We ran r2SCAN+U on Rb4Cu6O5 in P-62c and found that its cell volume per atom is 19.0 A^3/atom.